DFT results

r2SCAN+rVV10 predicts that a 3-atom Mo cluster on TiN(111), with a full layer of O in the places of the next N, and H on one O in three (unreacted with the surface) (remark: this method missed its lab check; rests on an intact structure that is metastable against reacting with the surface; an idealized termination; the flat form isn't level) has an energy of the heaped or upright form less the flat-lying form of -0.01 eV.
RPBE predicts that Mo_5/c-TaN(100) (clean surface, distorted cubic substrate) (no chemical reaction with the support) (remark: the same calculation in r2SCAN+rVV10 missed its lab check; rests on an intact structure that is metastable against reacting with the surface; a soft, vacancy-free slab, unlike the real crystal) has an energy of the heaped or upright form less the flat-lying form of -0.39 eV.
rev-vdW-DF2 predicts that Bi_6 cluster on the clean α-Al$_2$O$_3$(0001) surface (no chemical reaction with the support) (remark: the same calculation in r2SCAN+rVV10 missed its lab check; the flat form isn't level) has an energy of the heaped or upright form less the flat-lying form of -0.47 eV.
HSE06+D3(BJ)//r2SCAN+rVV10 gives Mn_2 cluster on low-cristobalite SiO$_2$(101) with 4.9 single silanol groups per square nanometre (no chemical reaction with the support) (remark: the same calculation in r2SCAN+rVV10 missed its lab check; the program warned about an electronic state; the heaped form may be barely stable, or a saddle; its magnetic state differs between methods) an energy of the heaped or upright form less the flat-lying form of 0.42 eV.
rev-vdW-DF2 predicts that a 4-atom Ta cluster on Si(111), with one CH3 on each top Si atom (unreacted with the surface) (remark: the same calculation in r2SCAN+rVV10 missed its lab check; may include a change of the surface itself; rests on an intact structure that is metastable against reacting with the surface) has an energy of the heaped or upright form less the flat-lying form of -1.29 eV.
GGA-PBEsol gives Pd_4 cluster on monolayer WSe$_2$ (no chemical reaction with the support) (remark: the same calculation in r2SCAN+rVV10 missed its lab check) an energy of the heaped or upright form less the flat-lying form of 0.10 eV.
rev-vdW-DF2 predicts that a cluster of 6 Cu atoms on the bare InP(110) surface (no chemical reaction with the support) (remark: the same calculation in r2SCAN+rVV10 missed its lab check; may include a change of the surface itself; an atom lies within the surface; rests on an intact structure that is metastable against reacting with the surface; the flat form isn't level) has an energy of the heaped or upright form less the flat-lying form of -0.14 eV.
r2SCAN+rVV10 gives Al_5 adsorbed on the (2×2) O(hcp)/Ru(0001) surface at 0.25 ML O coverage (no chemical reaction with the support) (remark: this method missed its lab check; a larger cell may hold a lower, longer shape; rests on an intact structure that is metastable against reacting with the surface; the slab's magnetism may be an artefact) an energy of the heaped or upright form less the flat-lying form of 1.08 eV.
GGA-PBEsol gives a cluster of 3 Al atoms on the bare GaN(10$\bar{1}$0) surface (no chemical reaction with the support) (remark: the same calculation in r2SCAN+rVV10 missed its lab check) an energy of the heaped or upright form less the flat-lying form of 1.05 eV.
r2SCAN+rVV10 gives a 5-atom Ru cluster on bare wurtzite ZnO(10-10) (unreacted with the surface) (remark: this method missed its lab check; the flat form isn't level) an energy of the heaped or upright form less the flat-lying form of -0.08 eV.
GGA-PBEsol gives Ir ad-cluster of 2 atoms on a freestanding MoS$_2$ sheet one layer thick, lacking one in 16 of its top S atoms (no chemical reaction with the support) (remark: the same calculation in r2SCAN+rVV10 missed its lab check; only one of the forms has an atom in the vacancy) an energy of the heaped or upright form less the flat-lying form of 3.58 eV.
r2SCAN+rVV10 gives Mo_2 cluster on monolayer MoSe$_2$ (no chemical reaction with the support) (remark: this method missed its lab check; rests on an intact structure that is metastable against reacting with the surface) an energy of the heaped or upright form less the flat-lying form of 0.15 eV.
r2SCAN+rVV10 predicts that 5-atom Nb cluster on the W(110) surface (no chemical reaction with the support) (remark: this method missed its lab check) has an energy of the heaped or upright form less the flat-lying form of 1.31 eV.
GGA-PBEsol predicts that a cluster of 4 Ru atoms on the bare RuAl(110) surface (no chemical reaction with the support) (remark: the same calculation in r2SCAN+rVV10 missed its lab check) has an energy of the heaped or upright form less the flat-lying form of 1.64 eV.
RPBE gives 4-atom Rh cluster on the Cu(111) surface (no chemical reaction with the support) (remark: the same calculation in r2SCAN+rVV10 missed its lab check) an energy of the heaped or upright form less the flat-lying form of 1.12 eV.
GGA-PBEsol gives a cluster of 4 Ti atoms on the bare MgO(100) surface (no chemical reaction with the support) (remark: the same calculation in r2SCAN+rVV10 missed its lab check) an energy of the heaped or upright form less the flat-lying form of 1.32 eV.
rev-vdW-DF2 gives the m-HfO$_2$($\bar{1}$11)-supported Al_4 cluster (bare support) (no chemical reaction with the support) (remark: the same calculation in r2SCAN+rVV10 missed its lab check) an energy of the heaped or upright form less the flat-lying form of 0.45 eV.
RPBE predicts that 3-atom Al cluster on the Mo(110) surface (no chemical reaction with the support) (remark: the same calculation in r2SCAN+rVV10 missed its lab check) has an energy of the heaped or upright form less the flat-lying form of 1.68 eV.
GGA-PBEsol gives a 6-atom Ta cluster on bare TaC(100) (unreacted with the surface) (remark: the same calculation in r2SCAN+rVV10 missed its lab check; a larger cell may hold a lower, longer shape) an energy of the heaped or upright form less the flat-lying form of 1.38 eV.
RPBE predicts that 3-atom Pt cluster on the Co(0001) surface (no chemical reaction with the support) (remark: the same calculation in r2SCAN+rVV10 missed its lab check) has an energy of the heaped or upright form less the flat-lying form of 1.64 eV.
r2SCAN+rVV10 predicts that Pt_2 cluster on monolayer WS$_2$ (no chemical reaction with the support) (remark: this method missed its lab check) has an energy of the heaped or upright form less the flat-lying form of 0.50 eV.
rev-vdW-DF2 predicts that Cu_5 cluster on the clean α-MoO$_3$(010) surface (no chemical reaction with the support) (remark: the same calculation in r2SCAN+rVV10 missed its lab check; may include a change of the surface itself; an atom lies within the surface) has an energy of the heaped or upright form less the flat-lying form of 0.08 eV.
rev-vdW-DF2 gives a 5-atom Cu cluster on β-Si3N4(10-10) with 4.5 NH2 and 4.5 NH per nm² (unreacted with the surface) (remark: the same calculation in r2SCAN+rVV10 missed its lab check) an energy of the heaped or upright form less the flat-lying form of -0.08 eV.
GGA-PBEsol gives a 4-atom Rh cluster on graphene (unreacted with the surface) (remark: the same calculation in r2SCAN+rVV10 missed its lab check) an energy of the heaped or upright form less the flat-lying form of -0.72 eV.